| formula | space group | method | remark | result |
|---|---|---|---|---|
| trigonal As$_2$O$_6$Sr | #162 | evGW0 | - | computed band-gap energy 6.96 eV |
| orthorhombic Ga$_5$RhTi$_6$ | #71 | DFT (r2SCAN) | the magnetic order is undecided | site magnetic moment (max.) 0.56 μ_B; magnetic polarization J 0.00 T; magnitude of the spin polarisation of the Fermi-level density of states 0.00 %; energetic preference for ferromagnetism over the lowest-lying alternative ordering -7 meV per magnetic atom |